Calculated properties

| formula | symmetry | system | method | remark | result |
|---|---|---|---|---|---|
| aqueous [Cu(CHN4)(H2O)2] | - | T-shaped, singlet, ligand bound by 1 ring N; ligand, in any protonation state: tetrazolate | B3LYP-D4/C-PCM with 12 explicit outer waters | - | mean copper–ring nitrogen bond length 1.918 Å; mean Cu–O(water) bond distance 2.107 Å; number of hydrogen bonds donated to outer-sphere water molecules 4; total number of HBs accepted from the outer solvating waters 6 |
| 4H-silicon carbide | - | pair made of a vacancy on the carbon sublattice and a silicon-on-carbon antisite, 4H polytype, charge 0, C1 symmetry, atom: the defect's Si, with 4 Si as neighbours | r2SCAN meta-GGA | - | Einstein frequency along the stiffest axis (all other atoms fixed) 511 cm-1; ν̃_E (intermediate-stiffness axis, all other atoms fixed) 502 cm-1; Einstein-oscillator wavenumber ν̃_E for one atom vibrating along its axis of smallest force constant in an otherwise rigid lattice 449 cm-1 |
| reaction Rh(hfac)(CO)2(g) + 1/2 H2(g) + 2 O2(g) → Rh(s) + CF3CHO(g) + CF2O(g) + 2 CO2(g) + 2 CO(g) + HF(g) | - | hfac: hexafluoroacetylacetonate | ωB97M-V with measured sublimation enthalpies | this method missed its lab check | ΔH_298K for the reaction -8.31 eV |
| amorphous InGaZnO₄ generated with a cooling rate of 270 K/ps | - | In atom (bonded to 6 O; 3.66 Å from the defect) at interstitial H (charge -1; as H on metal; nearest metals Zn at 1.7 Å, In at 1.9 Å, Zn at 2.6 Å, Ga at 2.8 Å and Ga at 3.0 Å) | HSE06 on r2SCAN geometries | such values missed their lab check, which had only other elements; a learned potential made the glass; usually not the lowest form at this charge | ¹¹⁵In NMR quadrupolar coupling parameter C_Q 176 MHz |
| bare Cu(111) | - | reaction HfCp2Cl2 → Hf(C5H5)2Cl* + Cl* (HfCp2Cl2 = dichlorobis(cyclopentadienyl)hafnium) at a full inhibitor layer of acetylacetone (enol) (bound by Hacac → C5H7O2* + ½ H2; 2.7 per nm²), less one molecule per cell,, 1.48 nm² cell, gas at 10 Pa | transition-state theory on optB88-vdW//r2SCAN+rVV10 | not checked against measurements; a lower path may exist; the inhibitors move aside, over an unknown barrier; with estimated vibrations | Arrhenius activation energy referenced to the adsorbed state at 250 °C 0.81 eV; log10 of the forward rate constant from the adsorbed state (s⁻¹) at 250 °C 4.8; log10 of the reverse rate constant in s⁻¹ at 250 °C 11.7; base-10 logarithm of the per-site forward rate in s⁻¹ at 250 °C, assuming no reverse reaction 1.5 |
| [Ga(C₁₀H₁₂N₂O₈)]⁻(aq) | - | distorted octahedral, singlet, ligand bound by 2 amine N and 4 carboxyl O; ligand, in any protonation state: ethylenediaminetetraacetate | B3LYP-D4/C-PCM with no outer waters | - | min. Ga–O bond length (ligand carboxyl O) 1.958 Å; longest bonded Ga–O(carboxy) distance 1.992 Å; Ga–N(amine) distance 2.133 Å |
| amorphous multicomponent oxide with In, Ga and Zn cations in a mole ratio of 2:1:1 | - | In atom (bonded to 5 O; to 6 O without the defect; 2.62 Å from the defect) at an O vacancy (charge +2; the missing O was bonded to 3 In and 1 Zn; nearest metals In at 2.4 Å, Zn at 2.5 Å, In at 2.6 Å, In at 2.6 Å and In at 3.4 Å) | HSE06 on r2SCAN geometries | such values missed their lab check, which had only other elements; a learned potential made the glass | ¹¹⁵In NMR quadrupolar coupling parameter C_Q 270 MHz |
| fluorinated beta-Ga₂O₃(010), 11.6 F/nm² | - | reaction Ga(NH3)* + 3 F* → Ga vacancy + GaF3(NH3)(g) at a top Ga atom (originally bonded to 3 F and 2 O), 1.37 nm² cell | ωB97M-V//r2SCAN+rVV10 | not checked against measurements; the surface is metastable, as it has a lower form | energy to desorb the etch product 5.36 eV |
| gas-phase dissociation FeCpMe(CO) → FeMe(CO) + Cp | - | - | r2SCAN-D4//ωB97X-D3(BJ) | not checked against measurements | bond dissociation energy at 0 K 3.18 eV |
| otherwise hydrogen-terminated Si(110) surface | - | band of the Si-H stretch of SiH bonded to three Si (2 modes per cell) at the reacting site before the step SiH3* → SiH* + H2(g) (at two bonded surface atoms (Ge-SiH3 and Ge-H)), 1.3 nm² cell | rev-vdW-DF2 | not checked against measurements | IR intensity per cell with the field normal to the surface 15 km/mol |
| the reaction N(CH3)2* + H2O2* → HN(CH3)2* + OOH* on W(110) | - | - | harmonic transition-state theory on optB88-vdW//rev-vdW-DF2 | the same calculation in rev-vdW-DF2 missed its lab check on barriers; only an estimate, as no saddle converged; a reactant or product has no intact minimum | lg(k_rev/s⁻¹) at 300 °C, site-normalised, unit coverages 6.0 |
| methylated a-SiO₂ (SiOCH model) with 2.8 Si-CH₃ and 1.4 OH per nm² | - | reaction O-[C3H9Si]* + SiH2(NEt2)2 → O-SiH2(NEt2)* + [C3H9Si]NEt2 (SiH2(NEt2)2 = bis(diethylamino)silane) at a full inhibitor layer of (dimethylamino)trimethylsilane (bound by SiMe3(NMe2) + H* → SiC3H9* + C2H7N; 0.7 per nm²), 1.45 nm² cell | r2SCAN+rVV10 | not checked against measurements; an unconfirmed saddle; one patch of a glass that a learned potential made; the slab may have a lower form | saddle-point energy relative to the isolated reactants 1.03 eV; activation barrier from the adsorbed state 1.80 eV |
| HfO₂ (hafnia) | Pca2₁, no. 29 | interstitial silicon atom, in the lowest form on its migration path | r2SCAN meta-GGA | a rival form or path lies close; not checked against measurements | algebraically smallest eigenvalue of Pij, the elastic dipole tensor, in the +4 charge state with EF at the valence-band edge (positive if the crystal expands) 9.7 eV; intermediate principal value of the elastic dipole tensor (positive = expansive) for charge state +4, Fermi level at the VBM 19.3 eV; P_max(q = +4, EF = E_VBM), largest eigenvalue of the elastic dipole tensor (positive = expansion) 44.9 eV |
| wurtzite gallium nitride | P6₃mc, no. 186 | pair made of a native nitrogen interstitial and an aluminum substitutional on gallium, charge +2, spin 1/2, about C1 symmetry, nucleus: N with 1 N at 1.18 Å and 1 Al at 1.91 Å, part of the defect and with the most spin | HSE06 hybrid DFT | - | ¹⁴N A-tensor eigenvalue of smallest magnitude -10.4 MHz; intermediate-magnitude principal value of the ¹⁴N hyperfine tensor -12.9 MHz; largest-magnitude principal value of the ¹⁴N hyperfine tensor 78.9 MHz; core-polarization contribution to the ¹⁴N isotropic hyperfine coupling constant -30.5 MHz |
| substitutional Ta on one Si site 4.5 Å below the Si-terminated IrSi(011) surface | - | axes b < a < c | BEEF-vdW on rescaled rev-vdW-DF2 geometries | the same calculation in rev-vdW-DF2 missed its lab check on pure metals; a whole plane shifted sideways, so it may depend on the slab's size | ΔE_sub (Ta from Ta(s), Si to Si(s)) 1.10 eV |
| Al self-interstitial diffusion along the Σ3 (112)[11̄0] symmetric tilt GB in CsCl-type IrAl | - | - | r2SCAN meta-GGA | not checked against measurements; a path might leave an antisite behind; may depend on the cell's width | migration barrier along [111̄] 1.21 eV; lowest-direction migration energy relative to bulk 0.36 eV; migration barrier in the easiest direction minus the bulk's, plus the segregation energy -2.89 eV |
| N_O in amorphous In-Ga-Zn-O (In:Ga:Zn = 3:1:1) | - | at an O site originally bonded to Ga at 1.85 Å, Ga at 1.95 Å, In at 2.16 Å | HSE06 hybrid DFT | a learned potential made the glass; not checked against measurements, and a related check on crystals missed; a single hole may be bound too weakly; one site in one model | (0/+1) thermodynamic transition level below the conduction band edge -0.04 eV; (−1/0) thermodynamic transition level below the conduction band edge -0.24 eV; (0/+1) thermodynamic transition level above the valence band edge 2.03 eV; (−1/0) thermodynamic transition level above the valence band edge 2.24 eV |
| gaseous HfCp(OiPr)3 | - | - | PBE0-D3(BJ) | - | electric dipole moment 1.22 D; energy of the highest-lying occupied molecular orbital -6.91 eV; computed ΔE_HOMO-LUMO 6.65 eV; zero-point vibrational energy (ZPVE) 990.9 kJ mol⁻¹; molar entropy under standard conditions of pressure, 298 K 682 J/(mol K); ω of the strongest IR band (harmonic) 1205 cm-1 |
| zircon-type hafnium silicate | - | vacancy on the oxygen sublattice, net spin 1 μB at charge -1 and 0 μB at charge -2 | r2SCAN meta-GGA | one charge is never the lowest (negative U); the spin is unsure; a lower electronic state was found | offset ΔQ of the potential energy curve minima for charge states -1 and -2 3.33 amu^½ Å; largest single-atom relaxation between charge states -1 and -2 0.23 Å |
| CoAl | Pm-3m | interstitial Cl, most stable site, Cl next to 4 Co and 2 Al, Cl taken from HCl with release of H2 | PBEsol on rescaled r2SCAN geometries | not checked against measurements; run without spin, though r2SCAN would give the crystal moments; the small cell strains the interstitial, raising its energy | heat of solution without zero-point correction 7.65 eV; energy of solution corrected for zero-point vibrations using r2SCAN frequencies 7.68 eV |
| hydrogen transfer from adsorbed Ta(NH₃)F₅ to the N-terminated ε-TaN(101̄1) surface to form adsorbed Ta(NH₂)F₅ | - | - | rev-vdW-DF2 | the barrier may be far too high, as the path may not begin at the reactant's lowest pose | transition-state N–H bond length for the bond being broken 1.48 Å; abs(ν_imag) at the TS, rigid slab 1311 cm-1; net adsorbate charge at the transition state from Bader analysis -1.09 e; ZPE correction to the forward barrier -0.24 eV |
| gaseous VMe⁻ | - | quartet, anion of: methylvanadium | ωB97X-D3(BJ) | - | E_ZPE 0.889 eV; lowest harmonic vibrational frequency 429 cm-1; highest harmonic vibrational frequency 3019 cm-1 |
| isolated Ga atom on suspended pristine single-layer h-BN | - | - | HSE06+rVV10 on r2SCAN+rVV10 geometries | the same calculation in r2SCAN+rVV10 missed its lab check | E_sheet + E_free atom − E_sheet+atom at the most stable site 0.31 eV; saddle-point energy for passing through, measured from the free-atom limit 7.14 eV |
| anatase TiO₂ co-doped with 1 Sc substituting for Ti and 1 interstitial H per 8 formula units | - | lowest arrangement found, stress-free, space group Cm, the ideal anatase cell's axes a ≤ b, single domain at 0 K and fixed strain | DFT-LDA | the same calculation in r2SCAN+rVV10 missed its lab check | isotropic average of the static dielectric tensor 38.9; static dielectric constant ε0 in the a direction 49.2; b-axis static dielectric constant 44.4; static permittivity parallel to the c axis 23.2 |